KHoIn2I6 [R3] by r2SCAN+rVV10 => mean Bader charge (K) 0.83 e, mean Bader charge (Ho) 1.91 e, mean Bader charge (In) 0.66 e, mean Bader charge (I) -0.68 e
Ce2Ni3OsSi4 [P-4m2] by DFT (r2SCAN) => mean Bader charge (Ce) 1.53 e, mean Bader charge (Ni) -0.69 e, mean Bader charge (Os) -1.69 e, mean Bader charge (Si) 0.18 e
La2CuPuS5 [Cmc21] by DFT (r2SCAN) => mean Bader charge (La) 1.91 e, mean Bader charge (Cu) 0.43 e, mean Bader charge (Pu) 1.78 e, mean Bader charge (S) -1.21 e
BaPd4Zn8 [I4/mmm] by DFT (r2SCAN) => mean Bader charge (Ba) 1.20 e, mean Bader charge (Pd) -0.64 e, mean Bader charge (Zn) 0.17 e
NaPr2(SO4)2F3 [C2/c] by DFT (r2SCAN) => mean Bader charge (Na) 0.91 e, mean Bader charge (Pr) 2.43 e, mean Bader charge (S) 4.11 e, mean Bader charge (O) -1.44 e, mean Bader charge (F) -0.82 e
Fe2BP3O12 [P63/m] by r2SCAN+U => mean Bader charge (Fe) 2.06 e, mean Bader charge (B) 2.45 e, mean Bader charge (P) 3.90 e, mean Bader charge (O) -1.52 e
Pu3SnH [Pm-3m] by DFT (r2SCAN) => mean Bader charge (Pu) 0.73 e, mean Bader charge (Sn) -1.52 e, mean Bader charge (H) -0.68 e
Ca4In2Al [R-3m] by DFT (r2SCAN) => mean Bader charge (Ca) 1.29 e, mean Bader charge (In) -2.07 e, mean Bader charge (Al) -1.00 e
TiTaCrMn [F-43m] by DFT (r2SCAN) => mean Bader charge (Ti) 1.22 e, mean Bader charge (Ta) 0.17 e, mean Bader charge (Cr) -0.41 e, mean Bader charge (Mn) -0.98 e
Rb2Pt(CN)4 [Imma] by DFT (r2SCAN) => mean Bader charge (Rb) 0.90 e, mean Bader charge (Pt) 0.63 e, mean Bader charge (C) 0.85 e, mean Bader charge (N) -1.46 e
Mg2RhPt [P4/mmm] by DFT (r2SCAN) => mean Bader charge (Mg) 1.61 e, mean Bader charge (Rh) -1.41 e, mean Bader charge (Pt) -1.81 e
Ni5SiP [P4/mmm] by DFT (r2SCAN) => mean Bader charge (Ni) -0.01 e, mean Bader charge (Si) 0.38 e, mean Bader charge (P) -0.35 e
HgC2NH8Br3 [P21/m] by r2SCAN+rVV10 => mean Bader charge (N) -1.12 e, mean Bader charge (H) 0.21 e, mean Bader charge (Hg) 0.69 e, mean Bader charge (C) 0.12 e, mean Bader charge (Br) -0.49 e
Po2Se [P63mc] by r2SCAN+rVV10 => mean Bader charge (Po) 0.32 e, mean Bader charge (Se) -0.64 e
C8H8Br2Pt [P21/c] by r2SCAN+rVV10 => mean Bader charge (Pt) 0.51 e, mean Bader charge (C) -0.06 e, mean Bader charge (H) 0.10 e, mean Bader charge (Br) -0.42 e
La3ScMg2 [P4/mmm] by DFT (r2SCAN) => mean Bader charge (La) 0.54 e, mean Bader charge (Sc) -0.51 e, mean Bader charge (Mg) -0.55 e
Bi3Te4 [R-3m] by r2SCAN+rVV10 => mean Bader charge (Bi) 0.66 e, mean Bader charge (Te) -0.49 e
LaCu2InSn [P4/nmm] by DFT (r2SCAN) => mean Bader charge (La) 1.52 e, mean Bader charge (Cu) -0.48 e, mean Bader charge (In) -0.12 e, mean Bader charge (Sn) -0.44 e
(C4H8N10)Cl2·2H2O [P-1] by r2SCAN+rVV10 => mean Bader charge (C) 1.41 e, mean Bader charge (H) 0.50 e, mean Bader charge (O) -1.23 e, mean Bader charge (N) -0.77 e, mean Bader charge (Cl) -0.75 e
Pd2AlBi [P4/mmm] by DFT (r2SCAN) => mean Bader charge (Pd) -1.05 e, mean Bader charge (Al) 1.86 e, mean Bader charge (Bi) 0.23 e
WMoSeS3 [P-6m2] by r2SCAN+rVV10 => mean Bader charge (W) 1.47 e, mean Bader charge (Mo) 1.17 e, mean Bader charge (Se) -0.50 e, mean Bader charge (S) -0.71 e
CeY2I6 [C2/m] by r2SCAN+rVV10 => mean Bader charge (Ce) 1.19 e, mean Bader charge (Y) 1.64 e, mean Bader charge (I) -0.74 e
Nb5Ni [Cmmm] by DFT (r2SCAN) => mean Bader charge (Nb) 0.19 e, mean Bader charge (Ni) -0.94 e
InVI4 [C2/m] by r2SCAN+U+rVV10 => mean Bader charge (In) 0.87 e, mean Bader charge (V) 1.24 e, mean Bader charge (I) -0.53 e
BaSO4 [Pnma] by DFT (r2SCAN) => mean Bader charge (Ba) 1.73 e, mean Bader charge (S) 4.07 e, mean Bader charge (O) -1.45 e
LaWC2 [Pnma] by DFT (r2SCAN) => mean Bader charge (La) 1.62 e, mean Bader charge (W) 1.58 e, mean Bader charge (C) -1.60 e
ZrCu2Zn9 [P6/mmm] by DFT (r2SCAN) => mean Bader charge (Zr) 1.12 e, mean Bader charge (Cu) -0.30 e, mean Bader charge (Zn) -0.06 e
C26H28CdN4O8 [P-1] by r2SCAN+rVV10 => mean Bader charge (N) -1.33 e, mean Bader charge (H) 0.17 e, mean Bader charge (Cd) 1.38 e, mean Bader charge (C) 0.35 e, mean Bader charge (O) -1.24 e
CaLaY2Fe [P4/mmm] by DFT (r2SCAN) => mean Bader charge (Ca) 1.03 e, mean Bader charge (La) 0.54 e, mean Bader charge (Y) 0.56 e, mean Bader charge (Fe) -2.70 e
Ca8Al2Sn [Immm] by DFT (r2SCAN) => mean Bader charge (Ca) 1.16 e, mean Bader charge (Al) -3.20 e, mean Bader charge (Sn) -2.86 e
AcNiTcO6 [P312] by r2SCAN+U => mean Bader charge (Ni) 1.39 e, mean Bader charge (Ac) 2.43 e, mean Bader charge (Tc) 2.73 e, mean Bader charge (O) -1.09 e
Y4GaSnN [Cmcm] by DFT (r2SCAN) => mean Bader charge (Y) 1.63 e, mean Bader charge (Ga) -2.27 e, mean Bader charge (Sn) -2.24 e, mean Bader charge (N) -2.01 e